When anticotunnite lithium sulphide (010) (t<sub>film</sub> = 3.8 Å) is calculated with HSE06, the calculated band gap E<sub>g</sub> is 3.51 eV.